DFT results

* yttrium aluminum indium iodide (Y2AlInI8) in P-1: hybrid DFT (HSE06) calculated band gap 1.47 eV